Crystal	Symmetry	Case	Theory	Remark	Result
wurtzite ZnO	P63mc	Cu on Zn's site next to a vacancy of Zn, net spin 4 μB at charge +1 and 3 μB at charge 0	DD-r2SCAN	the spin is unsure; a lower electronic state was found; the carrier changes its orbital on the way; from an extrapolated curve; such barriers missed their lab check, and real ones can be far lower	ΔE_b for electron capture, q = +1 (classical, from potential energy curves along the configuration coordinate) 0.56 eV; classical barrier to hole trapping by the defect in charge state 0, from configuration-coordinate curves 0.00 eV
stibnite Sb2S3	-	As_Sb, substituting at Wyckoff site 4c with 5 S around it at a mean 2.70 Å, best-case growth environment for doping, As at -0.43 eV and Sb at -0.8 eV versus their elemental reservoirs	r2SCAN+rVV10 with HSE06 band edges	not checked against measurements	energy of formation for net charge +2 with the electron chemical potential at the VBM -0.31 eV; energy of formation for net charge 0 with the electron chemical potential at the VBM 0.12 eV; energy of formation for net charge -2 with the electron chemical potential at the VBM 3.39 eV; ΔH_f (E_F = E_VBM + E_g/2) 0.12 eV
cleavage of the Ge–O bond by aqueous OH⁻ in the Ge(OGeH3)(OH)2-OGeH3 cluster model of GeO2	-	3 additional explicit water molecules, 1 M etchant, associative mechanism	LC-ωPBE-D3(BJ)/SMD//B3LYP-D4	this method missed its lab check	ΔG_RC relative to isolated reactants (T = 25 °C) 3.7 kJ/mol; G(TS1) − G(separated reactants) for Ge–O bond formation with H transfer at 25 °C 37.6 kJ/mol; ΔG(INT) vs. separated reactants (adduct, 25 °C) -0.5 kJ/mol; ΔG(isolated reactants → transition state 2) for cleavage of the Ge–O bond at 25 °C 34.2 kJ/mol; ΔG_PC relative to isolated reactants (T = 25 °C) 5.6 kJ/mol
indium gallium zinc oxide (InGaZnO4)	P2/m	(N_O + Si_Ga) complex, cation-ordered cell, O site with 2 Ga + 2 Zn neighbours and average bond length 2.03 Å, M = 1 μB at charge +1, M = 0 μB at charge 0	DD-r2SCAN	such values missed their lab check	vertical emission energy for radiative electron capture at charge state +1 0.55 eV; vertical photoionization energy for electron emission from charge state 0 3.13 eV; vertical optical emission energy, defect to valence band, charge 0 before capture 0.95 eV; Franck-Condon photoionization energy for hole release from charge +1 3.53 eV
IrF6 adsorbed on the Ir(111) surface precovered with 7.8 × 10^14 O atoms/cm²	-	supercell area of 1.03 nm²	optB88-vdW//rev-vdW-DF2	the same calculation in rev-vdW-DF2 missed its lab check on clean surfaces	energy of adsorption (negative = exothermic) -1.71 eV; adsorption energy relative to that on the clean surface (positive = destabilized) 0.81 eV
a shorted capacitor of tetragonal (P4mm) PbZr0.5Ti0.5O3 (001) between SrO-ended SrVO3(001) electrodes	-	17 cation planes thick, ending in (Zr,Ti)O2, ordered alloy, cubic perovskite SrVO3 strained to fit the film, abrupt single-domain model	PBEsol on r2SCAN+rVV10 geometries	not checked against measurements; sensitive to spin; carriers spilled into the film in r2SCAN+rVV10, so barriers and fields reflect a pinned band edge, not the interface	normal component of the electric field within the film (negative if directed against the polarisation) -5.0 MV/cm
gas-phase ion-pair formation e⁻ + TaCl4(Me-amd) → TaCl4⁺ + Me-amd⁻ + e⁻	-	Me-amd: N,N'-dimethylacetamidinato	PBE0-D3(BJ)//ωB97X-D3(BJ)	not checked against measurements	thermochemical threshold E_th(0 K) 9.56 eV
a-InGaZnO (In:Ga:Zn = 2:1:3)	-	O atom (of a hydroxyl; neighbours Zn at 2.05 Å (which has 4 O), In at 2.20 Å (6 O), In at 2.50 Å (6 O); H at 0.970 Å; 0.97 Å from the defect) at interstitial H (charge +1; as a hydroxyl; nearest metals Zn at 2.4 Å, In at 2.5 Å, Zn at 2.7 Å, In at 2.7 Å and Ga at 3.0 Å), broadened by 1 eV, energy scale aligned to the experimental peak of ZnO	LAK with a full core hole on r2SCAN geometries	such values missed their lab check; a learned potential made the glass; includes a lasting rearrangement of the glass	leading-edge position of the O K-edge XAS at σ_abs = 0.25 Mb 533.28 eV; centroid energy of the O K-edge absorption spectrum between 528 and 548 eV 539.00 eV; oxygen K-edge absorption peak energy (1st of 2 peaks) 535.4 eV; position of the 2nd of 2 oxygen K-edge absorption peaks 539.6 eV
bare InP(110)	-	Si atom (in Cl5Si2; bonded to 2 Cl and Si, and to P of the surface) of reacted Si2Cl6 (split into Cl5Si2 (on P) and Cl (on In)), coverage 0.68 per nm²	PBEsol ΔSCF on r2SCAN+rVV10 geometries	not checked against measurements; other products may be lower	Si 2p3/2 core-level shift (CLS) from the line of Si with bonds to 3 Cl and to Si in gas-phase Si2Cl6 -2.14 eV
perovskite CaTiO3 with 1 Ce for Ti in 8 formula units	-	stress-free, space group P1	PBEsol	not checked against measurements	theoretical band gap 2.50 eV
a-Ga2O3	-	Ga atom (bonded to 4 O; 3.06 Å from the defect) at interstitial H (charge +1; as a hydroxyl; nearest metals Ga at 2.4 Å, Ga at 2.5 Å, Ga at 2.8 Å, Ga at 3.0 Å and Ga at 3.1 Å)	r²SCAN	not checked against measurements; a learned potential made the glass; includes a lasting rearrangement of the glass; without the cell's charged background, about 0.2 eV higher per unit of positive charge; with the core hole its sign may differ	initial-state Ga 1s binding energy relative to the average for gallium in the defect-free film 0.23 eV; defect-induced initial-state shift in the Ga 1s binding energy of the same atom 0.16 eV
wurtzite AlN	P63mc	Be on Al's site next to Si on Al's site, charge 0, C1 symmetry, atom: the defect's Si, with 4 N as neighbours	r²SCAN	-	Einstein frequency along the stiffest axis (all other atoms fixed) 576 1/cm; single-atom vibrational frequency along the axis of intermediate stiffness with all other atoms frozen 540 1/cm; single-atom vibrational frequency in the softest direction with all other atoms frozen 527 1/cm
reaction [Zr(H2PO4)(OH)(H2O)6]²⁺ ⇌ [Zr(HPO4)(OH)(H2O)4]⁺ + 2 H2O + H⁺ in aqueous solution	-	ligand, in any protonation state: phosphate	LC-ωPBE-D3(BJ)/SMD//B3LYP-D4 with no outer waters and a literature proton hydration energy	the same calculation in ωB97M-V/SMD missed its lab check; the method's mean absolute error on like measurements is 4.1 log units	negative base-10 logarithm of the acid dissociation constant at 25 °C -5.6
reactant complex of the gas-phase abstraction MoO2(acac)2 + OH → MoO2(CH3C(O)CHC(CH2)O)(acac) + H2O	-	doublet; acac: acetylacetonate	ωB97M-V//ωB97X-D3(BJ)	not checked against measurements	ΔH(298 K) relative to separated reactants -35.5 kJ/mol
hexagonal GaN	-	(Ca_Ga + F_N) complex, charge +1, atom: Ca with 3 N at 2.21 to 2.24 Å and 1 F at 2.22 Å, part of the defect	r²SCAN	-	ground-state q_Bader(Ca) 1.46 e
gas-phase proton-transfer reaction SiF4 + HN(CH3)2 → SiF3N(CH3)2 + HF	-	-	transition-state theory with Eckart tunneling on CCSD(T)//ωB97X-D3(BJ)	the same calculation in ωB97M-V missed its lab check on rates	log₁₀ of the second-order rate constant (cm³ molecule⁻¹ s⁻¹) in the infinite-pressure limit at 100 °C -27.9; log₁₀ of the second-order rate constant (cm³ molecule⁻¹ s⁻¹) in the infinite-pressure limit at 200 °C -25.0; log₁₀ of the second-order rate constant (cm³ molecule⁻¹ s⁻¹) in the infinite-pressure limit at 300 °C -23.1; log₁₀ of the second-order rate constant (cm³ molecule⁻¹ s⁻¹) in the infinite-pressure limit at 400 °C -21.7